Cs2Cu2ZrTe4 (C222, orthorhombic) / HSE06 / theoretical smallest direct gap: 1.958 eV / median photon energy of the optical transitions: 5.114 eV